Calculated properties

| Formula | Space group | System | Method | Remark | Result |
|---|---|---|---|---|---|
| Ag₃Cu(101̄0) surface | P6₃/mmc, #194 | 9.7 Å thick film | r2SCAN | - | DOS within ~0.2 eV of EF 0.249 states/eV per atom |
| IrCu₃Al₆ | P3m1, #156 | - | r2SCAN | - | DOS within ~0.2 eV of EF 0.162 states/eV per atom |
| MoRh₂(100) surface | Pnma, #62 | 9.4 Å thick film | BEEF-vdW | - | DOS within ~0.2 eV of EF 1.072 states/eV per atom |
| CaIn₂Ga₂(100) surface | I4/mmm, #139 | 6.8 Å thick film | HISS | - | DOS within ~0.2 eV of EF 0.443 states/eV per atom |
| FeCoNi | Pnma | (001) surface, 3.7 Å film | HISS | - | DOS within ~0.2 eV of EF 0.141 states/eV per atom; DOS spin polarization near EF 39.78 %; maximum local spin moment 3.388 μ_B |
| Mg2PdBi | P4/mmm | (110) surface, 7.0 Å film | LDA | - | DOS within ~0.2 eV of EF 0.286 states/eV per atom |
| Pd₅Al₆(110) surface | C2/m, #12 | 11.0 Å thick film | optB86b-vdW | - | DOS within ~0.2 eV of EF 0.459 states/eV per atom |
| YGa₃(111) surface | Pm3̄m, #221 | 9.7 Å thick film | LDA | - | DOS within ~0.2 eV of EF 0.427 states/eV per atom |
| Ag2H2F5 | Immm | - | PBEsol | - | DOS within ~0.2 eV of EF 0.499 states/eV per atom |
| Ru₃Ir₃Co(112̄0) surface | R3m, #160 | 5.3 Å thick film | r2SCAN | doubtful | DOS within ~0.2 eV of EF 1.054 states/eV per atom; DOS spin polarization near EF -12.75 %; maximum local spin moment 2.127 μ_B |
| AuSnBi | F-43m | (110) surface, 12.1 Å film | vdW-DF-cx | doubtful | DOS within ~0.2 eV of EF 0.437 states/eV per atom |
| TaV2Mn3 | P4/mmm | (110) surface, 8.2 Å film | PBEsol | doubtful | DOS within ~0.2 eV of EF 0.850 states/eV per atom; DOS spin polarization near EF -9.35 %; maximum local spin moment 1.343 μ_B |
| CaMg₂Cu₄(100) surface | I4/mcm, #140 | 7.7 Å thick film | HISS | doubtful | DOS within ~0.2 eV of EF 0.265 states/eV per atom |
| Ti2Ga | Cmcm | (001) surface, 9.1 Å film | HSE06 | - | DOS within ~0.2 eV of EF 0.955 states/eV per atom |
| CaCo2Si2 | - | (100) film, about 10 Å thick, with Pd for the outermost Co | LDA | - | DOS within ~0.2 eV of EF 0.628 states/eV per atom |
| In4SbTe3 | I4/mmm | - | LDA | - | DOS within ~0.2 eV of EF 0.355 states/eV per atom |
| NiCuAl | I4mm, #107 | - | LDA | - | DOS within ~0.2 eV of EF 0.436 states/eV per atom; mean magnitude of the group velocity on the Fermi surface 6.605 10⁵ m/s |
| SrNbO3 | Pnma | (100) surface, 8.5 Å film | r2SCAN | - | DOS within ~0.2 eV of EF 0.406 states/eV per atom |
| HfAuIn | Cmcm, #63 | - | optB86b-vdW | - | DOS within ~0.2 eV of EF 0.400 states/eV per atom |
| Rh₈Pt | - | thin film exposing the (110) face, parent-cubic {100} orientation, thickness of about 11 Å, with replacement of the outermost rhodium by iridium | HSE06 | - | DOS within ~0.2 eV of EF 0.931 states/eV per atom |
| Ti₃FeN(110) surface | Cmcm, #63 | 8.6 Å thick film | r2SCAN+rVV10 | - | DOS within ~0.2 eV of EF 0.760 states/eV per atom |
| Ti₄CoCu₃(100) surface | I4mm, #107 | 8.6 Å thick film | LDA | - | DOS within ~0.2 eV of EF 0.862 states/eV per atom |
| GdRu₂B₂(010) surface | Fddd, #70 | 6.7 Å thick film | HSE06 | doubtful: the run may have ended in a false, metastable or unconverged electronic or spin state | DOS within ~0.2 eV of EF 0.276 states/eV per atom; DOS spin polarization near EF -1.65 %; maximum local spin moment 7.073 μ_B |
| NaFeP(101) surface | P4/nmm, #129 | 6.5 Å thick film | PBEsol | - | DOS within ~0.2 eV of EF 0.605 states/eV per atom; DOS spin polarization near EF -54.73 %; maximum local spin moment 1.588 μ_B |